FIPb, Pb-site Au in a sheet, biaxial ε∥ = +1.5%, doping level 1 in 8 by HSE (remark: doubtful) => WF 5.8 eV
rutile GeO2 (P42/mnm), (001) surface, 7.3 Å film by GGA-PBEsol => E_vac − E_VBM 6.9 eV
Pb2S3Sn(010) (Immm), 8.8 Å slab by DFT-LDA => E_vac − E_VBM 4.3 eV
CN5Zr6 (Cmmm) by MACE-MPA-0 (machine-learned potential) => volume 12 Å^3/atom